When an O atom (in C2H5O; bonded to C, and to Si of the surface) of reacted Si(OEt)4 (split into C6H15O3Si (on O) and C2H5O (on Si)) on dried amorphous SiO2 surface with strained, exposed Si and a free OH density of 1.4 nm⁻² (coverage 0.69 per nm²) is calculated with HSE06 ΔSCF on r2SCAN+rVV10 geometries (remark: not checked against measurements; one small patch, and a learned potential made the glass; the surface is metastable, as it has a lower form; other products may be lower), the binding-energy shift ΔEb of the O 1s photoelectron line from that of O bound to C and Si in gaseous tetraethyl orthosilicate (TEOS) is 0.26 eV. When an O atom (neighbours Ga at 1.83 Å (which has 4 O), In at 2.05 Å (5 O), In at 2.23 Å (6 O)) in InGaZnO4 (amorphous, quench rate = 3 K/ps) (defect-free, quenched sample 5) is calculated with HSE06 ΔSCF on r2SCAN geometries (remark: not checked against measurements; a learned potential made the glass), the O 1s core-level shift (CLS) from the mean O binding energy in the pristine film is -0.33 eV. We ran r2SCAN ΔSCF on HSE06 geometries on an O atom (bonded to 1 Si at 1.53 Å; 0.0 Å from the defect's centre; 5.4 Å into the amorphous SiO2 from the interface) at an O dangling bond (backed by one Si) (charge -1; 5.5 Å into the amorphous SiO2 from the interface) in a stack of SiO2/Si0.75Ge0.25(001) strained to Si (remark: atoms' shifts narrowly missed their lab check; one small model of the interface; the alloy is an ordered stand-in) and found that its change in the same atom's O 1s binding energy on introducing the defect is -5.20 eV. When H_i in α-alumina [No. 167] (charge +1, atom: O with 1 H at 1.00 Å and 4 Al at 1.93 to 2.19 Å, 1.0 Å from the defect) is calculated with HSE06 ΔSCF on r2SCAN geometries (remark: such values missed their lab check; r2SCAN's shift here is over 25% off that measured for like bonds), the O 1s core-electron binding energy shift (ΔCEBE) relative to the pristine lattice is 2.54 eV. When an O atom (bonded to 1 H at 1.04 Å and 2 Si at 1.73 Å; bonded to the added H; 4.2 Å into the amorphous SiO2 from the interface) at interstitial H (charge +1; 4.7 Å into the amorphous SiO2 from the interface) in a stack of SiO2 on Si(001) under 1.5% biaxial tension is calculated with PBEsol ΔSCF on HSE06 geometries (remark: atoms' shifts narrowly missed their lab check; one small model of the interface), the change in the same atom's O 1s binding energy on introducing the defect is 2.98 eV, the contribution of initial-state effects to the oxygen 1s XPS shift compared with the same atom without the defect is 2.99 eV and the O 1s ΔBE, final-state part (with defect minus without, same atom) is -0.01 eV. When an O atom (neighbours In at 2.03 Å (which has 4 O), In at 2.12 Å (5 O), In at 2.25 Å (5 O), In at 2.30 Å (6 O); 1.85 Å from the defect) at an O vacancy (charge +2; the missing O was bonded to 2 In and 1 Zn; nearest metals In at 2.3 Å, In at 2.4 Å, Zn at 2.8 Å, In at 2.8 Å and In at 3.1 Å) in amorphous mixed oxide of indium, gallium and zinc in the atomic proportions 2:1:2 is calculated with r2SCAN ΔSCF (remark: not checked against measurements; a learned potential made the glass; without the cell's charged background, about 0.2 eV higher per unit of positive charge), the O 1s core-level shift (CLS) from the mean O binding energy in the pristine film is 0.66 eV. We ran r2SCAN ΔSCF on an O atom (of a hydroxyl; neighbours In at 2.07 Å (which has 5 O), In at 2.16 Å (6 O); H at 0.999 Å; 1.0 Å from the defect) at interstitial H (charge +1; as a hydroxyl; nearest metals In at 2.7 Å, In at 2.8 Å, In at 2.9 Å, In at 3.0 Å and In at 3.1 Å) in amorphous mixed oxide of indium, gallium and zinc in the atomic proportions 4:1:1 (remark: a learned potential made the glass; includes a lasting rearrangement of the glass; without the cell's charged background, about 0.2 eV higher per unit of positive charge) and found that its O 1s core-level shift (CLS) from the mean O binding energy in the pristine film is 1.40 eV. We ran LAK ΔSCF on r2SCAN geometries on an O atom (bonded to 1 Ti at 1.83 Å and 2 Hf at 2.07 to 2.10 Å; 2.8 Å from the defect's centre; 1.8 Å into the amorphous HfO2 from the electrode's outer plane) at interstitial O (1.8 Å into the amorphous HfO2 from the electrode's outer plane) in a stack of sandwich of non-crystalline HfO2 between TiN(001) slabs (oxygen content raised by 5.2 atoms per nm²) (remark: atoms' shifts narrowly missed their lab check; one small model of the interface; the stack has a lower, rebuilt form; includes a wider rearrangement of the stack; atoms move off their sites) and found that its change in the same atom's O 1s binding energy on introducing the defect is -0.26 eV. We ran LAK ΔSCF on r2SCAN geometries on an O atom (neighbours Zn at 1.88 Å (which has 4 O), Zn at 1.90 Å (4 O), Zn at 1.95 Å (4 O); 2.34 Å from the defect) at interstitial H (charge -1; as H on metal; nearest metals Ga at 1.6 Å, Zn at 2.0 Å, In at 2.7 Å, Zn at 3.0 Å and Zn at 3.3 Å) in amorphous mixed oxide of indium, gallium and zinc in the atomic proportions 4:2:3 (remark: not checked against measurements; a learned potential made the glass; usually not the lowest form at this charge; without the cell's charged background, about 0.2 eV higher per unit of positive charge) and found that its O 1s core-level shift (CLS) from the mean O binding energy in the pristine film is -0.20 eV. When an O atom (in ClMoO2; bonded to Mo) of the adsorbed product of the step MoO2Cl2 → MoO2Cl* + Cl* on clean Ge(100)-p(2×2) surface with asymmetric dimers (coverage 0.78 per nm²) is calculated with HSE06 ΔSCF on r2SCAN+rVV10 geometries (remark: not checked against measurements; the product may have lower forms; less sure, as electrons probably drifted into a level that the hole pulls down), the O 1s core-level shift (CLS) from the line of O bound to Mo in gas-phase MoO2Cl2 is -2.94 eV. We ran LAK ΔSCF on r2SCAN geometries on an O atom (of a hydroxyl; neighbours Ga at 2.08 Å (which has 5 O), In at 2.23 Å (6 O), In at 2.33 Å (5 O); H at 0.973 Å; 0.97 Å from the defect) at interstitial H (charge +1; as a hydroxyl; nearest metals Ga at 2.5 Å, In at 2.7 Å, Ga at 2.8 Å, Zn at 2.8 Å and In at 2.9 Å) in amorphous mixed oxide of indium, gallium and zinc in the atomic proportions 2:2:1 (remark: a learned potential made the glass; without the cell's charged background, about 0.2 eV higher per unit of positive charge) and found that its O 1s core-level shift (CLS) from the mean O binding energy in the pristine film is 1.75 eV. We ran PBEsol ΔSCF on r2SCAN+rVV10 geometries on an O atom (bonded to C, and to Zr of the surface) of intact adsorbed HCOOH on bare (-111) surface of monoclinic ZrO2 (coverage 0.75 per nm²) (remark: not checked against measurements; at best metastable, as a reacted form is lower) and found that its O 1s core-level shift (CLS) from the line of O bound to C in gas-phase HCOOH is -2.44 eV. We ran HSE06 ΔSCF on r2SCAN+rVV10 geometries on an O atom (bonded to H and C, and to Hf of the surface; donating an H bond to O) of intact adsorbed MeOH on F-terminated monoclinic HfO2(001) (7.6 bridging F/nm²) (coverage 0.95 per nm²) (remark: not checked against measurements; one of several forms of this termination; the surface is metastable, as it has a lower form) and found that its chemical shift ΔEb of the O 1s binding energy relative to O bound to H and C in gaseous methyl alcohol is 0.33 eV. When an O atom (neighbours Ga at 1.87 Å (which has 4 O), In at 2.09 Å (6 O), Zn at 2.12 Å (4 O), In at 2.29 Å (6 O); 3.66 Å from the defect) at interstitial H (charge -1; as H on metal; nearest metals Ga at 1.6 Å, Zn at 2.1 Å, Ga at 2.6 Å, Zn at 2.7 Å and Ga at 3.1 Å) in amorphous mixed oxide of indium, gallium and zinc in the atomic proportions 1:1:2 is calculated with HSE06 ΔSCF on r2SCAN geometries (remark: not checked against measurements; a learned potential made the glass; usually not the lowest form at this charge; without the cell's charged background, about 0.2 eV higher per unit of positive charge), the O 1s core-level shift (CLS) from the mean O binding energy in the pristine film is -0.04 eV. When an O atom (neighbours Ga at 1.85 Å (which has 4 O), Zn at 1.91 Å (4 O), Zn at 1.98 Å (3 O); 2.44 Å from the defect) at an O vacancy (charge 0; the missing O was bonded to 1 Ga and 3 Zn; nearest metals Zn at 1.3 Å, Zn at 1.6 Å, Zn at 1.8 Å, Ga at 2.3 Å and Zn at 3.3 Å) in amorphous Ga-Zn oxide (Ga:Zn = 1:5) is calculated with r2SCAN ΔSCF (remark: not checked against measurements; a learned potential made the glass), the O 1s core-level shift (CLS) from the mean O binding energy in the pristine film is -0.29 eV. When an O atom (bonded to 1 Si at 1.62 Å and 1 Hf at 2.03 Å with an angle of 124°; 2.9 Å from the defect's centre; 0.8 Å into the amorphous HfO2 from the SiO2/HfO2 interface nearest the channel's upper face) at an O vacancy (charge 0; 1.6 Å into the amorphous SiO2 from the SiO2/HfO2 interface nearest the channel's upper face) in a stack of HfO2/SiO2 on a (110)-oriented silicon substrate is calculated with PBEsol ΔSCF on HSE06 geometries (remark: atoms' shifts narrowly missed their lab check; one small model of the interface), the change in the same atom's O 1s binding energy on introducing the defect is 0.10 eV, the contribution of initial-state effects to the oxygen 1s XPS shift compared with the same atom without the defect is 0.17 eV and the O 1s ΔBE, final-state part (with defect minus without, same atom) is -0.07 eV. We ran HSE06 ΔSCF on r2SCAN geometries on an O atom (neighbours Zn at 1.97 Å (which has 4 O), Zn at 2.02 Å (4 O), In at 2.08 Å (5 O), Zn at 2.10 Å (5 O); 2.47 Å from the defect) at an O vacancy (charge +2; the missing O was bonded to 2 In and 2 Zn; nearest metals Zn at 2.1 Å, In at 2.4 Å, In at 2.5 Å, Zn at 2.5 Å and In at 3.2 Å) in amorphous mixed oxide of indium, gallium and zinc in the atomic proportions 3:1:2 (remark: not checked against measurements; a learned potential made the glass; without the cell's charged background, about 0.2 eV higher per unit of positive charge) and found that its O 1s core-level shift (CLS) from the mean O binding energy in the pristine film is 0.45 eV. We ran r2SCAN ΔSCF on an O atom (of a hydroxyl; neighbours Ga at 1.96 Å (which has 4 O), Zn at 1.99 Å (4 O), Zn at 2.14 Å (4 O); H at 1.017 Å; 1.02 Å from the defect) at interstitial H (charge -1; as a hydroxyl; nearest metals Ga at 2.4 Å, Zn at 2.5 Å, Zn at 2.5 Å, Zn at 2.7 Å and Ga at 2.7 Å) in amorphous mixed oxide of indium, gallium and zinc in the atomic proportions 1:3:2 (remark: a learned potential made the glass; metals trap two of the electrons, and in HSE06 such forms are almost never as stable as charge +1; includes a lasting rearrangement of the glass; without the cell's charged background, about 0.2 eV higher per unit of positive charge) and found that its O 1s core-level shift (CLS) from the mean O binding energy in the pristine film is 1.62 eV. When an O atom (neighbours In at 2.13 Å (which has 6 O), In at 2.18 Å (3 O), In at 2.22 Å (5 O), In at 2.32 Å (5 O); 2.04 Å from the defect) at an O vacancy holding one H (charge -1; as H on metal; the missing O was bonded to 3 In and 1 Zn; nearest metals In at 1.8 Å, In at 2.0 Å, Zn at 2.1 Å, In at 3.2 Å and In at 3.4 Å) in amorphous ternary oxide containing indium and zinc in a mole ratio of 2 to 1 is calculated with r2SCAN ΔSCF (remark: not checked against measurements; a learned potential made the glass; it may ionize in a larger cell; metals trap two of the electrons, and in HSE06 such forms are almost never as stable as charge +1; includes a lasting rearrangement of the glass; without the cell's charged background, about 0.2 eV higher per unit of positive charge), the O 1s core-level shift (CLS) from the mean O binding energy in the pristine film is -0.26 eV. When an O atom (neighbours Ga at 1.85 Å (which has 4 O), Zn at 1.90 Å (4 O), In at 2.22 Å (4 O), In at 2.32 Å (6 O); 3.49 Å from the defect) at an O vacancy holding one H (charge +1; as H on metal; the missing O was bonded to 1 In and 2 Ga; nearest metals In at 1.9 Å, Ga at 2.4 Å, Ga at 2.7 Å, Zn at 3.2 Å and Zn at 3.3 Å) in amorphous In-Ga-Zn oxide (In:Ga:Zn = 2:1:1) is calculated with LAK ΔSCF on r2SCAN geometries (remark: not checked against measurements; a learned potential made the glass; without the cell's charged background, about 0.2 eV higher per unit of positive charge), the O 1s core-level shift (CLS) from the mean O binding energy in the pristine film is -0.01 eV. When an O atom (bonded to 3 Al at 1.75 to 1.86 Å; 0.8 Å into the amorphous Al2O3 from the interface) in a stack of amorphous Al2O3 on SnO(001) is calculated with r2SCAN ΔSCF on HSE06+D3(BJ) geometries (remark: atoms' shifts narrowly missed their lab check; one small model of the interface; includes this model's interface dipole), the oxygen 1s binding energy minus its average over the interior of the SnO is 1.37 eV.